Simulation summary

Formula, Symmetry, System, Theory, E_vac − E_VBM [eV]
(010) Pt₃V₂S₈ surface, Pbam, "top layer S, then Pt and S, from the bulk band edges", r2SCAN meta-GGA, 5.55
(20-1) C₁₀H₁₄N₂O₈P₂Zn₂ surface, P2₁/c, "top layer H (out of C₂H), then O (out of CH₂O₂), H (out of HNO), P (out of CP), HO (out of ZnCH₃O), ZnCH₂ (out of ZnCH₃O), C (out of CP), NO (out of HNO), CH₂O (out of CH₂O₂), C₂H, 2 C (out of C₂H) and CH₂O₂, from the bulk band edges", HSE06 hybrid DFT, 7.69
(10-11) V₂Fe₃Ge₂ surface, R3m, "top layer Ge, then Fe, V, Fe, Ge and Fe, from the bulk band edges", HSE06 hybrid DFT, 4.94
CaMg2N2, P-3m1, "(10-12) surface, ending in N over Mg, from the bulk band edges", r2SCAN meta-GGA, 3.98